Calculated properties

crystal; space group; system; theory; remark; result
ordered InP0.75As0.25; R3m; -2% isotropic strain within the (0001) plane; GGA-PBEsol; -; "cell parameter a 4.110 Å; unit-cell edge length c 41.61 Å; ρ_calc 5.132 g/cc; mean distance to the closest neighbouring atom 2.536 Å; minimum first-shell coordination distance d_min of As 2.575 Å; longest As–neighbour distance in the first coordination sphere 2.622 Å"
ordered MgS0.5Se0.5; P4/mmm; -0.75% axial strain in the [110] direction; GGA-PBE; without LO-TO splitting; highest Γ-point phonon frequency 266 cm^-1
LaPb2TaO6; C2/m; -; GGA-PBE; -; electron effective mass 0.37 m_e
ZrVS4; P-6m2; -1% biaxial strain in the (0001) plane; r2SCAN meta-GGA; -; magnetization M 0.2 μB/atom